Computed values

| formula | space group | case | method | remark | result |
|---|---|---|---|---|---|
| InP | F-43m | ordered alloy with Be on 1 of 8 In sites, neutral In7BeP8 cell of symmetry F-43m, in shear on (111) along [11-2], other stresses relaxed | r²SCAN | - | volume strain ε_V under 21% applied shear strain -1.4 %; volume strain ε_V under 24.5% applied shear strain -1.9 %; volume strain ε_V under 28% applied shear strain -2.5 %; volume strain ε_V under 31.5% applied shear strain -3.2 %; volume strain ε_V under 35% applied shear strain -3.9 %; volume strain ε_V under 38.5% applied shear strain -4.7 % |
| InAs | F-43m | (111)[-1-12] shear loading, all other σ_ij = 0 | r²SCAN | - | volume strain ε_V under 1.4% applied shear strain 0.0 %; volume strain ε_V under 3.5% applied shear strain 0.0 %; volume strain ε_V under 7% applied shear strain -0.1 %; volume strain ε_V under 10.5% applied shear strain -0.2 %; volume strain ε_V under 14% applied shear strain -0.4 %; volume strain ε_V under 17.5% applied shear strain -0.5 % |
| ZnS | F-43m | tensile loading in the [100] direction, uniaxial stress state | r²SCAN | past the first instability in r2SCAN | volume strain ε_V in tension at ε = 47.5% 24.1 %; volume strain ε_V in tension at ε = 50% 25.6 %; volume strain ε_V in tension at ε = 52.5% 27.2 %; volume strain ε_V in tension at ε = 55% 27.9 %; volume strain ε_V in tension at ε = 57.5% 27.3 % |
| SiO2 | P4_12_12 | α-cristobalite, uniaxial tension along [110], other stresses relaxed | r²SCAN | past the first instability in r2SCAN | volume strain ε_V in tension at ε = 14.7% 20.6 % |
| Ag | Fm-3m | tensile loading in the [211] direction, uniaxial stress state | r²SCAN | past the first instability in r2SCAN | volume strain ε_V in tension at ε = 10% 3.3 %; volume strain ε_V in tension at ε = 12.5% 4.1 %; volume strain ε_V in tension at ε = 15% 4.9 %; volume strain ε_V in tension at ε = 17.5% 5.7 %; volume strain ε_V in tension at ε = 20% 6.4 % |
| Os | P6_3/mmc | (0001)[2-1-10] shear loading, all other σ_ij = 0 | r²SCAN | past the first instability in r2SCAN | volume strain ε_V under 10.5% applied shear strain 0.7 %; volume strain ε_V under 12.2% applied shear strain 0.9 %; volume strain ε_V under 14% applied shear strain 1.1 %; volume strain ε_V under 15.6% applied shear strain 1.3 %; volume strain ε_V under 17.5% applied shear strain 1.6 %; volume strain ε_V under 21% applied shear strain 2.1 % |
| RuSi | Pm-3m | (110)[001] shear loading, all other σ_ij = 0 | r²SCAN | past the first instability in r2SCAN | volume strain ε_V under 14% applied shear strain 1.6 %; volume strain ε_V under 17.5% applied shear strain 2.4 %; volume strain ε_V under 21% applied shear strain 3.3 %; volume strain ε_V under 24.5% applied shear strain 4.3 %; volume strain ε_V under 28% applied shear strain 5.3 %; volume strain ε_V under 31.5% applied shear strain 6.4 % |
| WC | P-6m2 | isostructural with WC, stretched biaxially to equal strains in the (11-20) plane, thickness free to change | r²SCAN | - | relative volume change at 0.8% biaxial strain 1.2 %; relative volume change at 2% biaxial strain 3.0 %; relative volume change at 4% biaxial strain 6.2 %; relative volume change at 6% biaxial strain 9.5 %; relative volume change at 8% biaxial strain 13.0 %; relative volume change at 10% biaxial strain 16.6 % |
| VN | Fm-3m | tensile loading in the [110] direction, uniaxial stress state | r²SCAN | in r2SCAN the structure is unstable, or nearly so, even before it's strained | volume strain ε_V in tension at ε = 30% 13.2 %; volume strain ε_V in tension at ε = 32.5% 15.0 %; volume strain ε_V in tension at ε = 35% 17.0 %; volume strain ε_V in tension at ε = 37.5% 18.9 %; volume strain ε_V in tension at ε = 40% 20.9 %; volume strain ε_V in tension at ε = 42.5% 22.9 % |
| ZrN | Fm-3m | tensile loading in the [110] direction, uniaxial stress state | r²SCAN | past the first instability in r2SCAN | volume strain ε_V in tension at ε = 37.5% 21.8 %; volume strain ε_V in tension at ε = 40% 24.0 %; volume strain ε_V in tension at ε = 42.5% 26.2 %; volume strain ε_V in tension at ε = 45% 28.5 % |
| ScN | Fm-3m | tensile loading in the [110] direction, uniaxial stress state | r²SCAN | - | volume strain ε_V in tension at ε = 1% 0.6 %; volume strain ε_V in tension at ε = 2.5% 1.6 %; volume strain ε_V in tension at ε = 5% 3.2 % |
| PtAl2 | Fm-3m | fluorite structure, (110)[1-10] shear, other stress components relaxed | r²SCAN | past the first instability in r2SCAN | volume strain ε_V under 35% applied shear strain -0.2 %; volume strain ε_V under 38.5% applied shear strain 0.0 %; volume strain ε_V under 42% applied shear strain 0.5 %; volume strain ε_V under 42.9% applied shear strain 0.8 % |
| Cu | Fm-3m | strained along the (111) plane normal, no lateral cell relaxation | r²SCAN | past the first instability in r2SCAN | volume strain ε_V in tension at ε = 15% 15.0 % |
| VC | Fm-3m | tensile loading in the [111] direction, uniaxial stress state | r²SCAN | run without spin, though a magnetic state lies lower at the highest stress | volume strain ε_V in tension at ε = 1% 0.5 %; volume strain ε_V in tension at ε = 2.5% 1.4 %; volume strain ε_V in tension at ε = 5% 2.8 %; volume strain ε_V in tension at ε = 7.5% 4.3 % |
| NiAl3 | Pnma | cementite-type structure, axes c < a < b, in tension along [100], other stresses relaxed | r²SCAN | - | volume strain ε_V in tension at ε = 15% 6.3 % |
| GaSb | F-43m | in compression along [111], other stresses relaxed | r²SCAN | - | change in volume when compressed to 12% strain -6.2 %; change in volume when compressed to 14% strain -7.3 % |
| BaTiO3 | P4mm | tetragonal perovskite structure, in shear on (011) along [100], other stresses relaxed | r²SCAN | in r2SCAN the structure is unstable, or nearly so, even before it's strained | volume strain ε_V under 14% applied shear strain 4.2 %; volume strain ε_V under 15.8% applied shear strain 5.7 %; volume strain ε_V under 17.5% applied shear strain 7.5 %; volume strain ε_V under 21% applied shear strain 11.8 % |
| Ru | P6_3/mmc | ordered alloy with P substituting for 1 of 16 Ru atoms, neutral Ru15P cell of symmetry Pm, in tension along [0001], other stresses relaxed | r²SCAN | run without spin, though a magnetic state lies lower at the highest stress; the cell distorts with no load, and only one orientation of that was followed | volume strain ε_V in tension at ε = 10.6% 6.4 %; volume strain ε_V in tension at ε = 11.2% 6.7 %; volume strain ε_V in tension at ε = 12.5% 7.3 % |
| TiSi2 | P6222 | C40 structure, in tension along [10-10], other stresses relaxed | r²SCAN | - | volume strain ε_V in tension at ε = 15% 10.9 % |
| W | Im-3m | ordered alloy with Au on 1 of 16 W sites, neutral W15Au cell of symmetry Pm-3m, in tension along [100], other stresses relaxed | r²SCAN | - | volume strain ε_V in tension at ε = 15% 3.6 %; volume strain ε_V in tension at ε = 16.3% 3.7 %; volume strain ε_V in tension at ε = 17.5% 3.8 %; volume strain ε_V in tension at ε = 18.1% 3.7 %; volume strain ε_V in tension at ε = 18.8% 3.5 %; volume strain ε_V in tension at ε = 20% 3.1 % |
| CdTe | F-43m | (001)[100] shear loading, all other σ_ij = 0 | r²SCAN | - | volume strain ε_V under 28% applied shear strain -6.3 % |
| BP | F-43m | tensile loading in the [111] direction, uniaxial stress state | r²SCAN | - | volume strain ε_V in tension at ε = 1% 0.8 %; volume strain ε_V in tension at ε = 2.5% 2.1 %; volume strain ε_V in tension at ε = 5% 4.3 %; volume strain ε_V in tension at ε = 7.5% 6.6 %; volume strain ε_V in tension at ε = 10% 8.9 %; volume strain ε_V in tension at ε = 12.5% 11.3 % |
| Sn | I4_1/amd | tI4 white-tin structure, shear on (010) along [100], others relaxed | r²SCAN | - | volume strain ε_V under 1.4% applied shear strain 0.0 %; volume strain ε_V under 3.5% applied shear strain 0.0 %; volume strain ε_V under 7% applied shear strain 0.1 %; volume strain ε_V under 10.5% applied shear strain 0.2 %; volume strain ε_V under 12.2% applied shear strain 0.3 %; volume strain ε_V under 14% applied shear strain 0.4 % |
| Cu6Sn5 | C2/c | η′-phase structure, axes b < c < a, β = 98°, in shear on (110) along [1-10], other stresses relaxed | r²SCAN | - | volume strain ε_V under 1.4% applied shear strain 0.0 %; volume strain ε_V under 3.5% applied shear strain 0.1 %; volume strain ε_V under 7% applied shear strain 0.4 %; volume strain ε_V under 10.5% applied shear strain 0.8 %; volume strain ε_V under 14% applied shear strain 1.4 %; volume strain ε_V under 17.5% applied shear strain 2.1 % |
| Mo | Im-3m | ordered alloy with Si substituting for 1 of 16 Mo atoms, neutral Mo15Si supercell, space group Pm-3m, uniaxial tension along [100], transverse stresses relaxed | r²SCAN | - | volume strain ε_V in tension at ε = 1% 0.5 %; volume strain ε_V in tension at ε = 2.5% 1.1 %; volume strain ε_V in tension at ε = 5% 2.2 %; volume strain ε_V in tension at ε = 7.5% 3.1 %; volume strain ε_V in tension at ε = 10% 4.0 %; volume strain ε_V in tension at ε = 12.5% 4.5 % |
| TiAl | P4/mmm | L1₀, uniaxial compressive stress along [001], all other stress components zero | r²SCAN | past the first instability in r2SCAN | change in volume when compressed to 12% strain -2.9 %; change in volume when compressed to 14% strain -2.8 % |
| GeTe | R3m | polar rhombohedral phase, uniaxial tensile stress along [2-1-10], lateral stresses relaxed | r²SCAN | past the first instability in r2SCAN | volume strain ε_V in tension at ε = 20% 10.8 %; volume strain ε_V in tension at ε = 22.5% 11.8 %; volume strain ε_V in tension at ε = 25% 13.1 %; volume strain ε_V in tension at ε = 27.5% 13.4 % |
| AuAl2 | Fm-3m | fluorite-type structure, in shear on (111) along [11-2], other stresses relaxed | r²SCAN | past the first instability in r2SCAN | volume strain ε_V under 21% applied shear strain 0.8 %; volume strain ε_V under 24.5% applied shear strain 1.4 %; volume strain ε_V under 28% applied shear strain 2.2 %; volume strain ε_V under 31.5% applied shear strain 3.5 % |
| Co | P6_3/mmc | under isotropic tensile stress | GGA-PBEsol | past the first instability in PBEsol | ΔV/V_0 at an average linear strain of 8% 26.0 %; ΔV/V_0 at an average linear strain of 10% 33.1 %; ΔV/V_0 at an average linear strain of 12% 40.5 %; ΔV/V_0 at an average linear strain of 14% 48.2 %; ΔV/V_0 at an average linear strain of 16% 56.1 %; ΔV/V_0 at an average linear strain of 18% 64.3 % |